FeIr4In3 (P4/mmm, #123) by GAM (remark: doubtful: it relaxed to a cell whose proportions differ from the given one's by over 8%) => density of states within about 0.2 eV of the Fermi energy 0.577 states/eV per atom, spin polarisation in the vicinity of the Fermi level -43.65 %, maximum site-projected spin moment 3.423 μ_B